AuSc3O6 (P-1) by r2SCAN meta-GGA → density 6.20 g/cm³, energy above competing phases 20 meV/atom, cohesive energy 6.17 eV/atom